- hcp Tc (space group P63/mmc): CHGNet 0.3.0 (machine-learned potential) (remark: without LO-TO splitting) ω_max(Γ) 59 cm⁻¹